alpha-quartz SiO2 (space group P3221), F on O's site next to F on O's site, in its lowest form at each charge by DFT-HSE06 (remark: the pair may not be bound; its two charges lie on unlike sites or axes; it may have changed its form; not checked against measurements) -> CTL (0/-2) referenced to the valence band edge, +2% in-plane biaxial strain on (001) 7.241 eV